First-principles data

| Compound | Case | Method | Remark | Separation between the Sn under attack and the departing O [Å] | Sn–N distance (attacked atom to the molecule's N) [Å] | Distance of the transferred hydrogen atom from the molecule's nitrogen atom [Å] | d(O_leaving–H_transferred) [Å] |
|---|---|---|---|---|---|---|---|
| SnO2 (amorphous) | reaction Sn-O + NH3 → Sn-NH2 + H-O of one molecule with one Sn-O bond, state: product, site: one 2.05 Å bond selected for low TS energy, attacked Sn neighbours: 5 O, leaving O neighbours: 3 Sn, angles to the bond at O: 106°, 126° | r2SCAN+rVV10 | a learned potential made the glass; other bonds change too; the attacked bond doesn't fully break | 2.37 | 2.17 | 2.25 | 0.98 |